NiPt₂PdSi₄ (space group Pm); DFT-r2SCAN; average of the 10 shortest interatomic distances from the Ni site: 2.577 Å
Pt₂NiAgGa₄ (space group Pm); DFT-PBEsol; average of the 10 shortest interatomic distances from the Ni site: 2.634 Å